First-principles data

ZrGa3O6 [P21/c] by r²SCAN → calculated lowest direct bandgap 2.82 eV
Mo6SrSe6 [P-3] by HSE → calculated lowest direct bandgap 0.38 eV
Sc2Mg2O5 [Pbam] by r²SCAN → calculated lowest direct bandgap 4.30 eV
SrCoSb2S5 [C2/c] by r²SCAN → calculated lowest direct bandgap 0.79 eV
WCu4O5 [Cm] by r²SCAN → calculated lowest direct bandgap 0.40 eV
MgCa2O3 [Cmc21] by r²SCAN → calculated lowest direct bandgap 3.97 eV
AlBO3 [C2/c] by HSE → calculated lowest direct bandgap 8.53 eV
AgOF [P-1] by HSE → calculated lowest direct bandgap 2.03 eV
BiAlO3 [Pnma], no spin by r²SCAN → calculated lowest direct bandgap 3.46 eV
Sn2BaAsN [Pna21] by r²SCAN → calculated lowest direct bandgap 1.16 eV
ReSi18N30H11 [P1] by HSE → calculated lowest direct bandgap 3.84 eV
GeSb2S4 [R-3m] by HSE → calculated lowest direct bandgap 0.79 eV